Simulation summary

MoO2Cl2 on fluorinated rutile GeO2(110) (5.6 terminal F and 5.6 bridging F per nm²), non-dissociative adsorption, θ = 0.93 nm⁻²
functional: HSE06-D3//r2SCAN+rVV10
remark: not checked against measurements; depends on the slab's thickness; at best metastable, as a reacted form is lower in r2SCAN+rVV10
E_ads (negative for stable adsorption): -0.57 eV

ordered AlSb0.75As0.25 in P-43m, Ba dopant on an Al site, ordered phase of the alloy
functional: DD-RSH-CAM
remark: this method missed its lab check on levels
ZPL (e⁻ capture at q = 0): 0.88 eV
lattice reorganization energy λ (e⁻ capture, initial q = 0): 0.16 eV
mean phonon energy of the q → q − 1 electron-capture transition with q = 0: 21 meV
classical nonradiative multiphonon (NMP) barrier for electron capture in charge state 0: 0.82 eV
PL peak position for radiative electron capture by the 0 charge state: 0.72 eV
emission linewidth at 300 K for electron capture by the 0 charge state: 0.22 eV

wurtzite GaN, complex formed by a S dopant on a N site and a Li dopant on a Ga site, charge +1, spin 1, about Cs symmetry, nucleus: Ga with 4 N at 1.94 to 1.95 Å, 3.53 Å from the atom with the most spin, mean of 2 alike
functional: DD-PBE0 on HSE06 geometries
remark: the sign means little, as η is near 1
⁶⁹Ga nuclear quadrupole coupling eQV_zz/h: 1.99 MHz

aqueous [Rh(C3H4N2)(OH)(H2O)4]²⁺ ion, octahedral, singlet, ligand bound by 1 ring N, protonated at ring N; ligand, in any protonation state: pyrazole
functional: B3LYP-D4/C-PCM with 12 explicit outer waters
mean length of the bonds between Rh and the ligand's endocyclic N: 2.012 Å
mean bond length ⟨Rh–OH⟩: 2.013 Å
average Rh–O distance to the coordinated water molecules: 2.076 Å
number of H-bonds donated by the solute to the outer waters: 10
number of hydrogen bonds accepted from outer-sphere water molecules: 5

amorphous mixed oxide of indium, gallium and zinc in the atomic proportions 4:1:1, O atom (neighbours In at 2.09 Å (which has 5 O), In at 2.10 Å (5 O), In at 2.13 Å (5 O), In at 2.26 Å (5 O); 2.72 Å from the defect) at an O vacancy (charge 0; the missing O was bonded to 3 In and 2 Zn; nearest metals In at 1.5 Å, In at 2.3 Å, In at 2.4 Å, Zn at 2.4 Å and Zn at 2.5 Å), broadening of 1 eV, energy axis shifted so the ZnO peak matches experiment
functional: r2SCAN with a full core hole
remark: such values missed their lab check; a learned potential made the glass
O K-edge absorption threshold (taken at a cross-section of 0.25 Mb): 531.89 eV
O K-edge XAS intensity-weighted average energy (IWAE, 528–548 eV): 538.43 eV
energy position of peak 1 of 3 in the O K-edge X-ray absorption near-edge structure: 533.2 eV
energy of the 2nd of 3 maxima in the oxygen K-edge X-ray absorption spectrum: 539.5 eV
O K-edge absorption peak energy (3rd of 3 peaks): 546.5 eV

H-passivated Ge(111), one H per top Ge, reaction Ge-H* + Si2Cl6 → Ge-Si(SiCl3)Cl2* + HCl (ligand exchange on a hydrogen-ended surface; SiCl3 = trichlorosilyl), slab model with a 1.25 nm² lateral cell
functional: transition-state theory on r2SCAN+rVV10
remark: not checked against measurements
log10 of the number of barrier crossings per second per free site from the gas at 1 Torr, 100 °C: -23.0
log10 of the number of barrier crossings per second per free site from the gas at 1 Torr, 200 °C: -18.0
log10 of the number of barrier crossings per second per free site from the gas at 1 Torr, 300 °C: -14.7
log10 of the number of barrier crossings per second per free site from the gas at 1 Torr, 400 °C: -12.3
log k (base 10, s⁻¹) referenced to the adsorbed state, T = 100 °C: -14.3
log k (base 10, s⁻¹) referenced to the adsorbed state, T = 200 °C: -8.6

a shorted capacitor of wurtzite Al0.67Sc0.33N (0001) between Mo(110) electrodes, 8 cation planes thick, ordered alloy with zigzag chains of the rarer cation, at +2% biaxial strain, bcc Mo strained to fit the film, abrupt single-domain model
functional: TASK on r2SCAN+rVV10 geometries
remark: the same calculation in HSE06 missed its lab check; the electrode is strained by up to 5.7%
electron Schottky barrier height with polarization pointing away from the interface: 1.08 eV
electron barrier height for polarization directed toward the interface: 1.36 eV
hole injection barrier at the electrode from which the polarization points away: 2.38 eV
hole barrier Φh at the interface with positive bound polarization charge: 2.10 eV

baddeleyite (ZrO2), vanadium dopant on a Zr site, charge 0, spin 1/2, about C1 symmetry, nucleus: Zr with 7 O at 2.04 to 2.29 Å, 3.15 Å from the atom with the most spin
functional: PBEsol on HSE06 geometries
remark: hardly checked against measurements for such a metal; the isotropic part is numerically unsure by about 3 MHz; the isotropic part lacks core polarization
isotropic hyperfine parameter a for zirconium-91: -17.5 MHz

gas-phase reaction Zr(OMe)4(NMe3) → Zr(OMe)4 + NMe3
functional: a collision-limit estimate on ωB97M(2)//PBE0-D3(BJ)
remark: not checked against measurements
log10 of an upper bound on the high-pressure rate constant in s⁻¹ at 200 °C: 9.9
log10 of an upper bound on the high-pressure rate constant in s⁻¹ at 300 °C: 11.3
log10 of an upper bound on the high-pressure rate constant in s⁻¹ at 400 °C: 12.2

amorphous solid Ti48Si12N40, simulated melt quench, clamped nuclei
functional: LDA + Kubo-Greenwood on PBEsol geometries
remark: the same calculation in r2SCAN missed its lab check on glasses; quenched so fast that a real film may be bonded otherwise; a learned potential made the glass
residual (temperature-independent) part of the resistivity: 242 micro-ohm cm

nickel silicide (Ni2Si) in Pnma, Na diffusing by the vacancy mechanism, Ni-substitutional, in a pair with V_Ni, axes chosen so that c > a > b, rich limits at Δμi = 0 or zero vacancy formation energy, whichever is reached first, without other compounds
functional: RPBE on r2SCAN geometries
remark: the same calculation in r2SCAN missed its lab check; diffusion in real samples may be far faster
Ea for diffusion, equilibrium cv, Ni-rich: 2.18 eV
Ea for diffusion, equilibrium cv, Si-rich: 1.41 eV

Al7BN8 in Cm, interstitial Pd, an ordered alloy
functional: DD-RSH-CAM
remark: this charge state isn't settled
nearest-neighbour distance dNN of Pd (neighbour: N), charge +4: 2.02 Å
nearest-neighbour distance dNN of Pd (neighbour: N), charge +2: 2.01 Å
nearest-neighbour distance dNN of Pd (neighbour: B), charge +1: 1.92 Å
nearest-neighbour distance dNN of Pd (neighbour: B), charge 0: 1.87 Å
nearest-neighbour distance dNN of Pd (neighbour: B), charge -1: 1.93 Å
nearest-neighbour distance dNN of Pd (neighbour: B), charge -3: 1.93 Å

single indium adatom at the B-type step edge, with its triangular microfacet, on gold (111)
functional: transition-state theory on PBEsol with r2SCAN+rVV10's prefactor
remark: the same calculation in r2SCAN+rVV10 missed its lab check on barriers; only a scale, as the barrier is under 3 kT
per-path rate constant for adatom hopping on the terrace at 100 °C: 8.6e+10 s⁻¹
per-path rate constant for adatom hopping on the terrace at 250 °C: 1.8e+11 s⁻¹
per-path rate constant for adatom hopping on the terrace at 400 °C: 2.7e+11 s⁻¹

gas-phase protonolysis NiCl2 + CH3C(O)OH → Ni(CH3C(O)O)Cl + HCl
functional: PW6B95-D3(BJ)//ωB97X-D3(BJ)
remark: the same calculation in ωB97M-V missed its lab check on activation energies; the saddle lies below the separated products
activation enthalpy at 298 K relative to the separated reactants on the triplet surface: -33.1 kJ/mol

c-In2O3, P at an interstitial site, defects of charge +5 at 1×10²⁰ cm⁻³, 300 K, single-mode relaxation time approximation, no scattering by free electrons or holes
functional: PBEsol (partly with r2SCAN force constants) + T-matrix and Boltzmann transport
remark: the same calculation in r2SCAN missed its lab check on dopants that give free carriers; the defect's scattering is probably a little low; rough, as an atom is too loosely held to be harmonic
phonon frequency at 50% cumulative lattice thermal conductivity: 1.7 THz
phonon mean free path (MFP) at which cumulative κ reaches 50% of the total: 16 nm

TiSi2 in Cmcm, interstitial Br, Br takes a site of Si and pushes that atom out, under 1 bar each of HBr and H2, if no compound forms
functional: RPBE on rescaled r2SCAN geometries
remark: not checked against measurements; the lowest interstitial has a host atom off its site, which may take a high barrier to reach
log₁₀ solubility of Br (Br/host atomic ratio) at 100 °C: -109.8
log₁₀ solubility of Br (Br/host atomic ratio) at 400 °C: -63.1
log₁₀ solubility of Br (Br/host atomic ratio) at 800 °C: -41.4